crystal & case & method & remark & Al 2p BE shift vs. pristine crystal [eV] \\
\hline
corundum (Al2O3) & interstitial Pt atom (Pt_{i}), charge 0, atom: Al with 3 O at 1.73 to 1.83 Å and 1 Pt at 2.20 Å, 2.2 Å from the defect & HSE06 ΔSCF on r²SCAN geometries & such values missed their lab check, which had only other elements & -0.56 \\